As measured, EuTe (Fm-3m) has a zone-centre TO phonon of 102.3 cm⁻¹ (IR measurements). At the r2SCAN+D4 level, rock-salt europium telluride (space group Fm-3m) shows a TO phonon at Γ of 113 cm⁻¹.
According to optB86b-vdW, KTaO3 (KTO) (space group Pm-3m) (remark: the highest polar mode's) has a TO phonon at Γ of 528 cm⁻¹.
According to r2SCANh, elpasolite cesium silver bismuth bromide (remark: the highest polar mode's) has a TO phonon at Γ of 137 cm⁻¹.
Experiment gives SrS (Fm-3m) a zone-centre TO phonon of 194 cm⁻¹ (NaCl type). According to HSE06, rock-salt strontium sulfide has a TO phonon at Γ of 181 cm⁻¹.
According to r2SCAN+D4, stannite-type copper cobalt tin sulfide (remark: the highest polar mode's) has a TO phonon at Γ of 350 cm⁻¹.
According to PBE+D3, LiV3O8 (lithium trivanadate) (space group P21/m) (remark: the highest polar mode's) has a TO phonon at Γ of 1021 cm⁻¹.
At the r2SCAN0 level, SiP2O7 (silicon pyrophosphate) (space group Pa-3) (remark: the highest polar mode's) shows a TO phonon at Γ of 1261 cm⁻¹.
Measurements on BN (F-43m) find a zone-centre TO phonon of 1065 cm⁻¹ (zincblende, polycrystal, polished compact, damped oscillator fit, infrared reflectivity). At the r2SCAN+rVV10 level, c-boron nitride shows a TO phonon at Γ of 1047 cm⁻¹.